Task: estimate the harmonic transition-state theory on rev-vdW-DF2 result for the reaction Al(CH2CHCH2)(C2H5)2* → Al(C2H5)2* + CH2CHCH2* on Al/Ir-terminated IrAl(110) (remark: this method missed its lab check on barriers).
Answer: log10 of the forward rate constant in s⁻¹ at 200 °C 9.1, log10 of the forward rate constant in s⁻¹ at 300 °C 9.8, log10 of the forward rate constant in s⁻¹ at 400 °C 10.3, log10 of the reverse rate coefficient in s⁻¹ per surface site at 300 °C, for unit coverages of the reacting species 5.2 and log₁₀ of the surface reaction probability per collision from the gas phase at 300 °C 0.0

Task: estimate the harmonic transition-state theory on RPBE//rev-vdW-DF2 result for decomposition of surface-bound CCHCHCHCHC to CHCHCHC* and CHC* on Ru/Si-terminated CsCl-type RuSi (110).
Answer: log10 of the forward rate constant in s⁻¹ at 200 °C -1.0, log10 of the forward rate constant in s⁻¹ at 300 °C 1.5, log10 of the forward rate constant in s⁻¹ at 400 °C 3.3 and log10 of the reverse rate coefficient in s⁻¹ per surface site at 300 °C, for unit coverages of the reacting species 8.9

Task: estimate the harmonic transition-state theory on optB88-vdW//rev-vdW-DF2 result for the reaction Ta(CH3)3Cl2* → Ta(CH3)2Cl2* + CH3* on N-terminated ε-TaN(10-11) (remark: the same calculation in rev-vdW-DF2 missed its lab check on barriers; it probably has a faster way to split; further bonds break past the saddle).
Answer: log10 of the forward rate constant in s⁻¹ at 200 °C 12.9, log10 of the forward rate constant in s⁻¹ at 300 °C 12.9, log10 of the forward rate constant in s⁻¹ at 400 °C 12.9, log10 of the reverse rate coefficient in s⁻¹ per surface site at 300 °C, for unit coverages of the reacting species 2.9 and log₁₀ of the surface reaction probability per collision from the gas phase at 300 °C 0.0

Q: What does harmonic transition-state theory on RPBE//rev-vdW-DF2 give for Pt(CO)2 dissociation into Pt(CO) and CO on the Si-terminated (011) surface of PtSi (lattice axes b < a < c)?
A: The log10 of the forward rate constant in s⁻¹ at 200 °C is 4.4, the log10 of the forward rate constant in s⁻¹ at 300 °C is 5.7, the log10 of the forward rate constant in s⁻¹ at 400 °C is 6.7 and the log10 of the reverse rate coefficient in s⁻¹ per surface site at 300 °C, for unit coverages of the reacting species is 7.3.

Task: estimate the harmonic transition-state theory on RPBE//rev-vdW-DF2 result for the surface reaction NH* + O* → OH* + N* on the Mo(321) surface.
Answer: log10 of the forward rate constant in s⁻¹ at 200 °C, per site at unit coverages 4.1, log10 of the forward rate constant in s⁻¹ at 300 °C, per site at unit coverages 5.6, log10 of the forward rate constant in s⁻¹ at 400 °C, per site at unit coverages 6.7 and log10 of the reverse rate coefficient in s⁻¹ per surface site at 300 °C, for unit coverages of the reacting species 8.6

Task: estimate the harmonic transition-state theory on r2SCAN+rVV10//rev-vdW-DF2 result for the bond scission of adsorbed CH3C(O)NCH that gives CH3C(O)NC* and H* on iridium (111) (remark: the same calculation in rev-vdW-DF2 missed its lab check on barriers; no saddle, as the path falls straight to the products).
Answer: log10 of the forward rate constant in s⁻¹ at 200 °C 7.5, log10 of the forward rate constant in s⁻¹ at 300 °C 8.4, log10 of the forward rate constant in s⁻¹ at 400 °C 9.1 and log10 of the reverse rate coefficient in s⁻¹ per surface site at 300 °C, for unit coverages of the reacting species 4.4

Q: What does harmonic transition-state theory on RPBE//rev-vdW-DF2 give for the surface reaction cyclo[CH2CH2CH2CH2CH]* → cyclo[CH2CH2CH2CHCH]* + H* over the Al-terminated (110) plane of Al3Ti?
A: The log10 of the forward rate constant in s⁻¹ at 200 °C is 1.3, the log10 of the forward rate constant in s⁻¹ at 300 °C is 3.3, the log10 of the forward rate constant in s⁻¹ at 400 °C is 4.8 and the log10 of the reverse rate coefficient in s⁻¹ per surface site at 300 °C, for unit coverages of the reacting species is 5.0.

Task: estimate the harmonic transition-state theory on r2SCAN+rVV10//rev-vdW-DF2 result for the reaction RhCl(CO)2* + O* → RhCl(CO)* + CO2* on Rh(211) (remark: the same calculation in rev-vdW-DF2 missed its lab check on barriers; the saddle is only one stage's, and another may be higher; DFT didn't follow the whole path; the slab's lower magnetic state isn't used).
Answer: log10 of the forward rate constant in s⁻¹ at 200 °C, per site at unit coverages -0.4, log10 of the forward rate constant in s⁻¹ at 300 °C, per site at unit coverages 1.9, log10 of the forward rate constant in s⁻¹ at 400 °C, per site at unit coverages 3.6 and log10 of the reverse rate coefficient in s⁻¹ per surface site at 300 °C, for unit coverages of the reacting species 3.0

Q: What does harmonic transition-state theory on optB88-vdW//rev-vdW-DF2 give for the reaction Ru(tmm)* → Ru* + tmm* on Al-terminated RuAl(100) (tmm: trimethylenemethane) (remark: the same calculation in rev-vdW-DF2 missed its lab check on barriers)?
A: The log10 of the forward rate constant in s⁻¹ at 200 °C is -3.2, the log10 of the forward rate constant in s⁻¹ at 300 °C is -0.6, the log10 of the forward rate constant in s⁻¹ at 400 °C is 1.3 and the log10 of the reverse rate coefficient in s⁻¹ per surface site at 300 °C, for unit coverages of the reacting species is -0.8.

Q: What does harmonic transition-state theory on rev-vdW-DF2 give for the surface dissociation step C2H4(ad) → 2 CH2(ad) on ruthenium(10-11) (remark: this method missed its lab check on barriers)?
A: The log10 of the forward rate constant in s⁻¹ at 200 °C is 5.3, the log10 of the forward rate constant in s⁻¹ at 300 °C is 6.7, the log10 of the forward rate constant in s⁻¹ at 400 °C is 7.8, the log10 of the reverse rate coefficient in s⁻¹ per surface site at 300 °C, for unit coverages of the reacting species is 2.5 and the log₁₀ of the surface reaction probability per collision from the gas phase at 300 °C is 0.0.

Task: estimate the harmonic transition-state theory on optB88-vdW//rev-vdW-DF2 result for the reaction W(N(CH3)2)* + O* → W(CH3NCH2)* + OH* on W(110) (remark: the same calculation in rev-vdW-DF2 missed its lab check on barriers).
Answer: log10 of the forward rate constant in s⁻¹ at 200 °C, per site at unit coverages -5.2, log10 of the forward rate constant in s⁻¹ at 300 °C, per site at unit coverages -2.1, log10 of the forward rate constant in s⁻¹ at 400 °C, per site at unit coverages 0.0 and log10 of the reverse rate coefficient in s⁻¹ per surface site at 300 °C, for unit coverages of the reacting species 3.8

Q: What does harmonic transition-state theory on r2SCAN+rVV10//rev-vdW-DF2 give for the reaction Rh(acac)2* → Rh(CH3C(O)CC(CH3)O)(acac)* + H* on Al/Rh-terminated RhAl(110) (acac: acetylacetonate) (remark: the same calculation in rev-vdW-DF2 missed its lab check on barriers; the barrier may be far too high, as the path may not begin at the reactant's lowest pose)?
A: The log10 of the forward rate constant in s⁻¹ at 200 °C is 4.0, the log10 of the forward rate constant in s⁻¹ at 300 °C is 5.9, the log10 of the forward rate constant in s⁻¹ at 400 °C is 7.2 and the log10 of the reverse rate coefficient in s⁻¹ per surface site at 300 °C, for unit coverages of the reacting species is 2.2.

Q: What does harmonic transition-state theory on r2SCAN+rVV10//rev-vdW-DF2 give for the dissociation of adsorbed SiO into adsorbed O and Si on Al/Ni-terminated NiAl(110) (remark: the same calculation in rev-vdW-DF2 missed its lab check on barriers)?
A: The log10 of the forward rate constant in s⁻¹ at 200 °C is 6.5, the log10 of the forward rate constant in s⁻¹ at 300 °C is 7.6, the log10 of the forward rate constant in s⁻¹ at 400 °C is 8.3, the log10 of the reverse rate coefficient in s⁻¹ per surface site at 300 °C, for unit coverages of the reacting species is 8.9 and the log₁₀ of the surface reaction probability per collision from the gas phase at 300 °C is 0.0.

Q: What does harmonic transition-state theory on r2SCAN+rVV10//rev-vdW-DF2 give for the conversion of TiF4* + H* to TiF3* + HF* on the Si termination of C49-TiSi2(021) (cell axes a < c < b) (remark: the same calculation in rev-vdW-DF2 missed its lab check on barriers; only an estimate, as no saddle converged)?
A: The log10 of the forward rate constant in s⁻¹ at 200 °C, per site at unit coverages is -6.2, the log10 of the forward rate constant in s⁻¹ at 300 °C, per site at unit coverages is -2.8 and the log10 of the forward rate constant in s⁻¹ at 400 °C, per site at unit coverages is -0.4.

Task: estimate the harmonic transition-state theory on optB88-vdW//rev-vdW-DF2 result for SiICH3* → CH3* + SiI* on Si-terminated TaSi2(10-12) (remark: the same calculation in rev-vdW-DF2 missed its lab check on barriers; the surface itself rearranges).
Answer: log10 of the forward rate constant in s⁻¹ at 200 °C 3.0, log10 of the forward rate constant in s⁻¹ at 300 °C 4.6, log10 of the forward rate constant in s⁻¹ at 400 °C 5.7 and log10 of the reverse rate coefficient in s⁻¹ per surface site at 300 °C, for unit coverages of the reacting species 2.4

Q: What does harmonic transition-state theory on RPBE//rev-vdW-DF2 give for Zn(C2H5)(hfac)* → Zn(C2H5)* + hfac* on the Cu(111) surface (hfac: hexafluoroacetylacetonate) (remark: the reactant is unbound in this method, so this means little)?
A: The log10 of the forward rate constant in s⁻¹ at 200 °C is 10.4, the log10 of the forward rate constant in s⁻¹ at 300 °C is 10.8 and the log10 of the forward rate constant in s⁻¹ at 400 °C is 11.1.

Q: What does harmonic transition-state theory on r2SCAN+rVV10//rev-vdW-DF2 give for cyclo[C(CHCH3)CHCHCHCH]* → CH3CHC(CH)CHCHCH* on Si-terminated CoSi2(111) (remark: the same calculation in rev-vdW-DF2 missed its lab check on barriers)?
A: The log10 of the forward rate constant in s⁻¹ at 200 °C is 4.0, the log10 of the forward rate constant in s⁻¹ at 300 °C is 5.5, the log10 of the forward rate constant in s⁻¹ at 400 °C is 6.5, the log10 kb(300 °C) in s⁻¹, backward reaction is 7.1 and the log₁₀ of the surface reaction probability per collision from the gas phase at 300 °C is 0.0.

Q: What does harmonic transition-state theory on rev-vdW-DF2 give for the reaction Me-amd* → CH3NC(CH2)NCH3* + H* on Si-terminated IrSi(011) (axes b < a < c) (Me-amd: N,N'-dimethylacetamidinate) (remark: this method missed its lab check on barriers)?
A: The log10 of the forward rate constant in s⁻¹ at 200 °C is 1.8, the log10 of the forward rate constant in s⁻¹ at 300 °C is 3.7, the log10 of the forward rate constant in s⁻¹ at 400 °C is 5.1 and the log10 of the reverse rate coefficient in s⁻¹ per surface site at 300 °C, for unit coverages of the reacting species is 8.8.

Q: What does harmonic transition-state theory on r2SCAN+rVV10//rev-vdW-DF2 give for CH2CN* → CH2* + CN* on Si-terminated NiSi2(111) (remark: the same calculation in rev-vdW-DF2 missed its lab check on barriers)?
A: The log10 of the forward rate constant in s⁻¹ at 200 °C is -5.5, the log10 of the forward rate constant in s⁻¹ at 300 °C is -2.3, the log10 of the forward rate constant in s⁻¹ at 400 °C is -0.1 and the log10 of the reverse rate coefficient in s⁻¹ per surface site at 300 °C, for unit coverages of the reacting species is 2.2.

Q: What does harmonic transition-state theory on RPBE//rev-vdW-DF2 give for the reaction Ti(N(CH3)2)Cl2* → Ti(N(CH3)2)Cl* + Cl* on Al-terminated γ-TiAl(110) (remark: may include the slab's own magnetism)?
A: The log10 of the forward rate constant in s⁻¹ at 200 °C is 9.0, the log10 of the forward rate constant in s⁻¹ at 300 °C is 9.7, the log10 of the forward rate constant in s⁻¹ at 400 °C is 10.2 and the log10 of the reverse rate coefficient in s⁻¹ per surface site at 300 °C, for unit coverages of the reacting species is 11.3.

Q: What does harmonic transition-state theory on rev-vdW-DF2 give for the reaction AlH2(N(CH3)2)* → AlH(N(CH3)2)* + H* on Al-terminated θ-CuAl2(001) (remark: this method missed its lab check on barriers)?
A: The log10 of the forward rate constant in s⁻¹ at 200 °C is 5.4, the log10 of the forward rate constant in s⁻¹ at 300 °C is 6.7, the log10 of the forward rate constant in s⁻¹ at 400 °C is 7.7, the log10 of the reverse rate coefficient in s⁻¹ per surface site at 300 °C, for unit coverages of the reacting species is 8.1 and the log₁₀ of the surface reaction probability per collision from the gas phase at 300 °C is 0.0.

Q: What does harmonic transition-state theory on r2SCAN+rVV10//rev-vdW-DF2 give for Al(C2H5)2Br(a) → Al(C2H5)Br(a) + C2H5(a), Al3Sc(111), Al/Sc termination (remark: the same calculation in rev-vdW-DF2 missed its lab check on barriers)?
A: The log10 of the forward rate constant in s⁻¹ at 200 °C is 7.0, the log10 of the forward rate constant in s⁻¹ at 300 °C is 7.9, the log10 of the forward rate constant in s⁻¹ at 400 °C is 8.5, the log10 of the reverse rate coefficient in s⁻¹ per surface site at 300 °C, for unit coverages of the reacting species is 6.8 and the log₁₀ of the surface reaction probability per collision from the gas phase at 300 °C is 0.0.

Q: What does harmonic transition-state theory on optB88-vdW//rev-vdW-DF2 give for the reaction CH3CH2CH2C* → CH3CH2CHC* + H* on Si-terminated TiSi(210) (axes b < c < a) (remark: the same calculation in rev-vdW-DF2 missed its lab check on barriers)?
A: The log10 of the forward rate constant in s⁻¹ at 200 °C is 7.9, the log10 of the forward rate constant in s⁻¹ at 300 °C is 8.8, the log10 of the forward rate constant in s⁻¹ at 400 °C is 9.5 and the log10 of the reverse rate coefficient in s⁻¹ per surface site at 300 °C, for unit coverages of the reacting species is 9.8.

Q: What does harmonic transition-state theory on rev-vdW-DF2 give for the reaction CpH* → (Cp)* + H* on Si-terminated hexagonal MoSi2(10-11) (remark: this method missed its lab check on barriers)?
A: The log10 of the forward rate constant in s⁻¹ at 200 °C is 5.1, the log10 of the forward rate constant in s⁻¹ at 300 °C is 6.5, the log10 of the forward rate constant in s⁻¹ at 400 °C is 7.5, the log10 of the reverse rate coefficient in s⁻¹ per surface site at 300 °C, for unit coverages of the reacting species is 7.0 and the log₁₀ of the surface reaction probability per collision from the gas phase at 300 °C is -0.5.

Task: estimate the harmonic transition-state theory on r2SCAN+rVV10//rev-vdW-DF2 result for Al(N(CH3)2)3I* → Al(N(CH3)2)3* + I* on the Al-terminated Al3Ta(110) surface (remark: the same calculation in rev-vdW-DF2 missed its lab check on barriers).
Answer: log10 of the forward rate constant in s⁻¹ at 200 °C 6.8, log10 of the forward rate constant in s⁻¹ at 300 °C 7.9, log10 of the forward rate constant in s⁻¹ at 400 °C 8.8 and log10 of the reverse rate coefficient in s⁻¹ per surface site at 300 °C, for unit coverages of the reacting species 1.2

Task: estimate the harmonic transition-state theory on r2SCAN+rVV10//rev-vdW-DF2 result for the reaction Zr(N(CH3)2)* → Zr* + N(CH3)2* on Si-terminated ZrSi2(021) (axes c < a < b) (remark: the same calculation in rev-vdW-DF2 missed its lab check on barriers; the barrier may be too low, as DFT didn't follow the whole path).
Answer: log10 of the forward rate constant in s⁻¹ at 200 °C -4.3, log10 of the forward rate constant in s⁻¹ at 300 °C -1.5, log10 of the forward rate constant in s⁻¹ at 400 °C 0.4 and log10 of the reverse rate coefficient in s⁻¹ per surface site at 300 °C, for unit coverages of the reacting species 1.1

Task: estimate the harmonic transition-state theory on rev-vdW-DF2 result for the reaction WF3* → WF2* + F* on Si-terminated tetragonal WSi2(112) (remark: this method missed its lab check on barriers; further bonds break past the saddle).
Answer: log10 of the forward rate constant in s⁻¹ at 200 °C 12.5, log10 of the forward rate constant in s⁻¹ at 300 °C 12.5, log10 of the forward rate constant in s⁻¹ at 400 °C 12.6 and log10 of the reverse rate coefficient in s⁻¹ per surface site at 300 °C, for unit coverages of the reacting species -0.2

Q: What does harmonic transition-state theory on optB88-vdW//rev-vdW-DF2 give for the splitting of surface-bound HCO into surface-bound CO and one hydrogen adatom on the nickel/silicon-terminated (010) face of NiSi (b the shortest axis, c the longest) (remark: the same calculation in rev-vdW-DF2 missed its lab check on barriers)?
A: The log10 of the forward rate constant in s⁻¹ at 200 °C is 1.4, the log10 of the forward rate constant in s⁻¹ at 300 °C is 3.5, the log10 of the forward rate constant in s⁻¹ at 400 °C is 5.0 and the log10 of the reverse rate coefficient in s⁻¹ per surface site at 300 °C, for unit coverages of the reacting species is 4.1.

Task: estimate the harmonic transition-state theory on optB88-vdW//rev-vdW-DF2 result for the elementary step Mo(NH2)(OH)* → Mo(NH2)* + OH* on the Mo/N termination of β-Mo2N(001) (remark: the same calculation in rev-vdW-DF2 missed its lab check on barriers; the program warned about an electronic state).
Answer: log10 of the forward rate constant in s⁻¹ at 200 °C -3.1, log10 of the forward rate constant in s⁻¹ at 300 °C -0.3, log10 of the forward rate constant in s⁻¹ at 400 °C 1.7 and log10 of the reverse rate coefficient in s⁻¹ per surface site at 300 °C, for unit coverages of the reacting species 9.3

Task: estimate the harmonic transition-state theory on r2SCAN+rVV10//rev-vdW-DF2 result for the reaction CH3C(CH3)OH* → CH3C(CH2)OH* + H* on Ni(111) (remark: the same calculation in rev-vdW-DF2 missed its lab check on barriers).
Answer: log10 of the forward rate constant in s⁻¹ at 200 °C 7.7, log10 of the forward rate constant in s⁻¹ at 300 °C 8.7, log10 of the forward rate constant in s⁻¹ at 400 °C 9.3 and log10 of the reverse rate coefficient in s⁻¹ per surface site at 300 °C, for unit coverages of the reacting species 4.0